Computed values

Calculations on Cl substituting for Al at the Σ3 (111)[1-10] symmetric tilt grain boundary in CsCl-type RuAl (areal solute density 6.49 atoms/nm²) with r²SCAN (remark: the solute changed the boundary's structure) yield a shortest Cl-Ru distance of 2.24 Å, a shortest Cl-Al distance of 2.71 Å, a Bader charge of the Cl solute of -0.55 e and an expansion normal to the boundary, relative to the clean one of 0.12 Å.